DFT results

Task: estimate the HSE result for Cs<sub>3</sub>HSe<sub>2</sub>O<sub>8</sub> phase III.
Answer: calculated least direct gap 6.09 eV

Task: estimate the HSE result for thortveitite-type Sc<sub>2</sub>Ge<sub>2</sub>O<sub>7</sub>.
Answer: calculated least direct gap 6.37 eV and calculated band gap with spin-orbit coupling 6.34 eV

Q: What does HSE give for InSiTe<sub>3</sub> (space group P-31m)?
A: The calculated least direct gap is 1.26 eV and the calculated band gap with spin-orbit coupling is 0.81 eV.

Q: What does HSE give for MgFeCrO<sub>4</sub> (space group Imma)?
A: The calculated least direct gap is 2.73 eV, the density is 4.42 g/cm³ and the energy above competing phases is 21 meV/atom.

Task: estimate the HSE result for CsCuO (space group I4/mmm).
Answer: calculated least direct gap 2.46 eV

Task: estimate the HSE result for CuFe<sub>2</sub>GaTe<sub>4</sub> (space group I-42m).
Answer: calculated least direct gap 1.80 eV

Task: estimate the HSE result for Ag<sub>2</sub>HgGeSe<sub>3</sub>S (space group P1).
Answer: calculated least direct gap 1.34 eV and calculated band gap with spin-orbit coupling 1.29 eV

Q: What does HSE give for CdZn<sub>2</sub>O<sub>3</sub> (space group Imm2)?
A: The calculated least direct gap is 1.71 eV.

Q: What does HSE give for MgHgO<sub>2</sub> (space group R-3m)?
A: The calculated least direct gap is 3.68 eV.

In experiments on LiZnAs (F-43m), the band gap is 1.51 eV.
Task: estimate the HSE result for half-Heusler LiZnAs (space group F-43m).
Answer: calculated least direct gap 1.59 eV

Q: What does HSE give for HfGeO4 (space group I41/a)?
A: The calculated least direct gap is 6.36 eV and the calculated band gap with spin-orbit coupling is 6.20 eV.

Q: What does HSE give for InTeSe (space group P2<sub>1</sub>/c)?
A: The calculated least direct gap is 1.52 eV.

Task: estimate the HSE result for CaCu<sub>2</sub>O<sub>4</sub> (space group I4<sub>1</sub>/a).
Answer: calculated least direct gap 2.34 eV

Q: What does r²SCAN give for MgNiSnO4 (space group P4122)?
A: The calculated least direct gap is 2.03 eV and the calculated band gap with spin-orbit coupling is 2.01 eV.

Q: What does HSE give for sulvanite-type Cu3TaSe4 (space group P-43m)?
A: The calculated least direct gap is 2.98 eV.

Task: estimate the HSE result for Cd<sub>3</sub>BeS<sub>4</sub> (space group I-42m).
Answer: calculated least direct gap 2.75 eV and calculated band gap with spin-orbit coupling 2.72 eV